Task: estimate the v2-sregTM result for Ti₄Co₂AgIn₄ (space group P2/m) (remark: doubtful: the average over energy may be far from the value at the Fermi level itself, and can even change the other way).
Answer: density of states within about 0.4 eV of the Fermi level 0.709 states/eV per atom

Task: estimate the WC result for Ti₃VAl₂N₂ (space group P-6m2).
Answer: density of states within about 0.4 eV of the Fermi level 0.502 states/eV per atom

Q: What does optB88-vdW give for Hf₄CN₂ (space group P1) (ordered, space group P1, 75% unlike pairs)?
A: The density of states within about 0.4 eV of the Fermi level is 0.296 states/eV per atom.

Task: estimate the N12 result for TaCr₂MnO₈ (space group Cm).
Answer: density of states within about 0.4 eV of the Fermi level 0.280 states/eV per atom, spin polarisation near the Fermi level 56.51 % and largest spin moment on one atom 2.854 μB

Q: What does r²SCAN give for Co₂AlSi (space group Fm-3m) (ferromagnetic (110) sheets with alternating magnetization)?
A: The density of states within about 0.4 eV of the Fermi level is 0.619 states/eV per atom, the largest spin moment on one atom is 0.551 μB and the energy relative to the ferromagnetic start is 133.3 meV per Co atom.

Q: What does SOGGA give for Cu₂Sn₃GeTe₆ (space group C2/m)?
A: The density of states within about 0.4 eV of the Fermi level is 0.375 states/eV per atom.

Task: estimate the r²SCAN result for Mn3FeCo2Ni6 (space group Pmm2) (-1% biaxial strain in the (001) plane) (remark: doubtful: it relaxed to a cell whose proportions differ from the given one's by over 8%).
Answer: density of states within about 0.4 eV of the Fermi level 0.593 states/eV per atom, spin polarisation near the Fermi level -49.42 %, largest spin moment on one atom 3.605 μB, energy relative to the unstrained cell 3.090 meV/atom and mean in-plane stress, positive in tension -3.865 GPa

Task: estimate the r²SCAN result for Li₂MgNi₃H₉ (space group P-3m1) (under biaxial strain of -3% in the (0001) plane).
Answer: density of states within about 0.4 eV of the Fermi level 0.128 states/eV per atom, energy relative to the unstrained cell 7.523 meV/atom and mean in-plane stress, positive in tension -6.009 GPa

Q: What does HSE06 give for Cu₄CdSnS₆ (space group P2/m)?
A: The density of states within about 0.4 eV of the Fermi level is 0.243 states/eV per atom.

Q: What does LDA give for YNi₄B (space group P6/mmm) (under biaxial strain of +0.5% in the (0001) plane)?
A: The density of states within about 0.4 eV of the Fermi level is 0.597 states/eV per atom.

Q: What does r²SCAN give for MnFeCd (space group Pnma) (with the lattice vectors of MnFeGa)?
A: The density of states within about 0.4 eV of the Fermi level is 0.660 states/eV per atom, the spin polarisation near the Fermi level is -47.48 % and the largest spin moment on one atom is 3.653 μB.

Q: What does r2SCAN+D3(BJ) give for Zr₄S₅Se₂Te (space group P3m1) (at 6 GPa) (remark: doubtful: the average over energy may be far from the value at the Fermi level itself, and can even change the other way)?
A: The density of states within about 0.4 eV of the Fermi level is 0.366 states/eV per atom.